DFT results

1. rhombohedral CdMgS2 (R-3m, no. 166): r2SCAN meta-GGA formation enthalpy -1.18 eV atom⁻¹
2. spinel MgRh2O4 (Fd-3m): r2SCAN meta-GGA (remark: doubtful: it includes the strain energy of another functional's geometry) formation enthalpy -1.42 eV atom⁻¹
3. orthorhombic Al3PAs2 (Imm2, no. 44): MACE-MPA-0 (machine-learned potential) formation enthalpy -0.54 eV atom⁻¹
4. NbWSe4 (Pmn21), sheet, 1 layer: DFT-LDA (remark: doubtful: it includes the strain energy of another functional's geometry) formation enthalpy -0.54 eV atom⁻¹
5. orthorhombic PtRu3 (Imm2, no. 44): DFT-LDA (remark: doubtful: it includes the strain energy of another functional's geometry) formation enthalpy 0.06 eV atom⁻¹
6. triclinic In2Al3BN6 (P1, no. 1): PET-OMat-S (machine-learned potential) formation enthalpy -0.80 eV atom⁻¹
7. trigonal AlZrN2 (P-3m1, no. 164): DFT (PBE) formation enthalpy -1.13 eV atom⁻¹
8. hexagonal Cu2Zn3Sr (P6/mmm, no. 191): PET-OMAD-S (machine-learned potential) formation enthalpy -0.17 eV atom⁻¹
9. orthorhombic Ga3Au3Sb2 (Pmm2, no. 25): DFT (PBEsol) (remark: doubtful: it includes the strain energy of another functional's geometry) formation enthalpy -0.04 eV atom⁻¹
10. tetragonal NiCoTiSi2 (I-4m2, no. 119): SevenNet-0 (machine-learned potential) formation enthalpy -0.65 eV atom⁻¹
11. orthorhombic AuCu2Sc3Si3 (Amm2, no. 38): DFT (PBEsol) formation enthalpy -0.77 eV atom⁻¹
12. rhombohedral Mg6Sb3As (R-3m, no. 166): PET-OMat-S (machine-learned potential) formation enthalpy -0.29 eV atom⁻¹
13. Sn12Si7Ge (Pm): DFT (PBEsol) formation enthalpy 0.12 eV atom⁻¹
14. orthorhombic SnGeO4 (Cmmm, no. 65): PBE+D3 (remark: doubtful: it includes the strain energy of another functional's geometry) formation enthalpy -1.69 eV atom⁻¹
15. Ga5N2PAs2 (Cm): SevenNet-l3i5 (machine-learned potential) formation enthalpy -0.17 eV atom⁻¹
16. rhombohedral Zn2Hg2Se2TeS (R3m, no. 160): PET-OMAD-S (machine-learned potential) formation enthalpy -0.36 eV atom⁻¹